First-principles data

compound & symmetry & case & method & As off-centering distance d$_{off}$ [Å] \\
\hline
β-Si3N4 & P63/m & As on Si's site, charge -3, As relaxed off the site, like an interstitial beside a vacancy & r2SCAN meta-GGA & 1.90 \\